First-principles data

Ru substituted for Si at the (211) twin boundary of C11b-type WSi2, Γ = 1/0.85 atoms/nm²
functional: RPBE
remark: not checked against measurements
Rice-Wang strengthening energy per solute atom (positive = strengthening, negative = embrittling), solute in its most stable site on either fracture surface: -0.01 eV

Zr at the coincidence interface of Ir(111) with O-terminated α-quartz SiO2(0001), one solute atom per 0.83 nm², matched at 13:4 surface cells, rotated by 13.9°, SiO2 strained by -0.4% and -0.4%
functional: RPBE
remark: the same calculation in r2SCAN missed its lab check; an idealized interface, with no sites tried inside the SiO2; the partner has distorted; may depend strongly on the coverage; the fracture surfaces are metastable; the bare oxygen-rich face may have a lower form
change in ideal work of separation per segregant atom, Rice-Wang thermodynamic model, segregant on the Ir fracture surface (negative if embrittling): 2.75 eV

H segregant at the N-terminated Ir(111)/WC-type TaN(0001) coincidence interface, 1.02 nm² of interface per solute atom, surface cell ratio 16:13, relative rotation 13.9°, residual TaN strain 2.7% / 2.7%
functional: PBEsol
remark: the same calculation in r2SCAN missed its lab check; an idealized interface, with no sites tried inside the TaN; the fracture surfaces are metastable
change in ideal work of separation per segregant atom, Rice-Wang thermodynamic model, segregant on the Ir fracture surface (negative if embrittling): -0.29 eV

Y at the Σ17 (530)[001] STGB in bcc Mo, Γ = 1/0.87 atoms/nm²
functional: r2SCAN
remark: only its sign was checked against measurements
Rice-Wang change in work of separation per solute atom, solute left in its as-cleaved position (negative if embrittling): -1.21 eV
Δ(2γ_int), solute left at its as-cleaved site: -0.22 J m⁻²

gold solute at the Σ11[1-10](113) symmetrical tilt grain boundary in face-centered cubic copper, Γ = 1/0.85 atoms/nm²
functional: PBEsol
remark: only its sign in r2SCAN was checked against measurements
Rice-Wang strengthening energy per solute atom (positive = strengthening, negative = embrittling), solute in its most stable site on either fracture surface: -0.31 eV

Ti-for-Al substitution at the coincidence-type interphase boundary between (111)-oriented Al3Sc and (0001)-oriented Ru, solute coverage 1 atom per 0.87 nm², 3:13 coincidence cell, 16.1° rotation, Ru strained 2.7% and 2.7%
functional: RPBE
remark: the same calculation in r2SCAN missed its lab check; an idealized interface, with no sites tried inside the Ru; the conductor would break within itself first
change in ideal work of separation per segregant atom, Rice-Wang thermodynamic model, segregant on the Ru fracture surface (negative if embrittling): 0.26 eV

interfacial P at coincident Cu(111)/Ti(0001), solute coverage 1 atom per 0.66 nm², 4:3 coincidence cell, 30° rotation, Ti strained -0.6% and -0.6%
functional: PBEsol
remark: the same calculation in r2SCAN missed its lab check; an idealized interface, with no sites tried inside the Ti; the conductor would break within itself first
change in ideal work of separation per segregant atom, Rice-Wang thermodynamic model, segregant on the Ti fracture surface (negative if embrittling): -1.32 eV

Ti substituted for Si at the (211) twin boundary of C11b-type MoSi2, Γ = 1/0.85 atoms/nm²
functional: RPBE
remark: not checked against measurements
Rice-Wang strengthening energy per solute atom (positive = strengthening, negative = embrittling), solute in its most stable site on either fracture surface: 0.86 eV

Cu on the Ir site at the coincidence interface between IrAl(110) and Ta-terminated TaN(0001) in the WC structure, 1.14 nm² of interface per solute atom, surface cell ratio 9:16, relative rotation 5.9°, residual TaN strain -0.4% / -4.2%
functional: r2SCAN
remark: this method missed its lab check; an idealized interface, with no sites tried inside the TaN; the host has moments that may be an artifact; the conductor would break within itself first
change in Griffith work of interfacial separation per solute atom (Rice-Wang, negative if embrittling), solute on the IrAl fracture surface: -0.58 eV
change in Griffith work of interfacial separation due to the solute, per unit area, solute on the IrAl free surface after cleavage: -0.08 J m⁻²

interstitial fluorine at the commensurate interface between Ru(0001) and silicon-terminated CoSi2(111), solute coverage 1 atom per 0.86 nm², 7:13 coincidence cell, 5.2° rotation, Ru strained 2% and 2%
functional: r2SCAN
remark: this method missed its lab check; an idealized interface, with no sites tried inside the Ru; the conductor would break within itself first
change in Griffith work of interfacial separation per solute atom (Rice-Wang, negative if embrittling), solute on the CoSi2 fracture surface: -2.74 eV
change in Griffith work of interfacial separation due to the solute, per unit area, solute on the CoSi2 free surface after cleavage: -0.51 J m⁻²

Zn impurity at the Sigma 3 (112) symmetric tilt boundary about [1-10] in bcc W, Γ = 1/0.74 atoms/nm²
functional: PBEsol
remark: only its sign in r2SCAN was checked against measurements
Rice-Wang change in work of separation per solute atom, solute left in its as-cleaved position (negative if embrittling): -1.34 eV

W at the coincidence interface between Rh(111) and bilayer graphene, solute coverage of one atom per 0.81 nm², surface unit cells matched 13:16, relative rotation 13.9°, -1.6% and -1.6% strain on graphene
functional: RPBE+D4
remark: the same calculation in r2SCAN missed its lab check; an idealized interface, with no sites tried inside the graphene; its dispersion energy is unsure; its electronic state is unsure
change in ideal work of separation per segregant atom, Rice-Wang thermodynamic model, segregant on the Rh fracture surface (negative if embrittling): 0.07 eV

Si on a Hf site at the (110) twin boundary of monoclinic HfO2, q = 0, boundary area per solute 1.15 nm²
functional: PBEsol
remark: not checked against measurements; the cut leaves faces that lie above the crystal's plain ones
Rice-Wang change in work of separation per solute atom, solute left in its as-cleaved position (negative if embrittling): -0.71 eV

zinc solute at the Σ11[1-10](113) symmetrical tilt grain boundary in face-centered cubic aluminum, Γ = 1/0.93 atoms/nm²
functional: PBEsol
remark: only its sign in r2SCAN was checked against measurements
Rice-Wang strengthening energy per solute atom (positive = strengthening, negative = embrittling), solute in its most stable site on either fracture surface: -0.09 eV

interstitial B at the coincidence interface of Si-terminated CoSi2(111) with Ti(0001), one solute atom per 0.86 nm², matched at 7:12 surface cells, rotated by 10.9°, Ti strained by -2.2% and -2.2%
functional: RPBE
remark: the same calculation in r2SCAN missed its lab check; an idealized interface, with no sites tried inside the Ti; the partner has distorted; it's nearly two separate defects in one place; the fracture surfaces are metastable; the interface was relaxed in a higher electronic state; on the faces it's nearly two separate defects; the conductor would break within itself first
change in Griffith work of interfacial separation per solute atom (Rice-Wang, negative if embrittling), solute on the CoSi2 fracture surface: 1.09 eV

Sn segregant at the Ta-terminated Mo(110)/WC-type TaN(0001) coincidence interface, 1.05 nm² of interface per solute atom, surface cell ratio 15:14, relative rotation 0.4°, residual TaN strain 1.4% / -0.7%
functional: RPBE
remark: the same calculation in r2SCAN missed its lab check; an idealized interface, with no sites tried inside the TaN
change in Griffith work of interfacial separation per solute atom (Rice-Wang, negative if embrittling), solute on the TaN fracture surface: -1.54 eV

Ti-for-Ni substitution at the Σ5 (310)[001] STGB of fluorite NiSi2, Γ = 1/0.92 atoms/nm²
functional: r2SCAN
remark: not checked against measurements; may depend strongly on the coverage; the fracture surfaces are metastable; the cut leaves faces that lie above the crystal's plain ones
Rice-Wang change in work of separation per solute atom, solute left in its as-cleaved position (negative if embrittling): 0.46 eV
Δ(2γ_int), solute left at its as-cleaved site: 0.08 J m⁻²
free-surface segregation energy from its most stable form, off the lattice sites beside an empty Ni site, in bulk NiSi2 (negative if bound) (solute left where the cleavage finds it): -1.65 eV